Calculated properties

Crystal  Symmetry  System  Functional  Remark  Principal component of A(¹⁷⁷Hf) with the smallest absolute value [MHz]  Principal component of A(¹⁷⁷Hf) with the second-largest magnitude [MHz]  Largest-magnitude principal value of the ¹⁷⁷Hf hyperfine tensor [MHz]
monoclinic hafnium(IV) oxide  P21/c  Co(i) center, charge 0, spin 1/2, about C1 symmetry, nucleus: Hf with 7 O at 2.04 to 2.25 Å, 4.88 Å from the atom with the most spin  HSE  hardly checked against measurements for such a metal; the orbital term is left out, and may be large; the isotropic part lacks core polarization  -15.3  -16.2  -17.4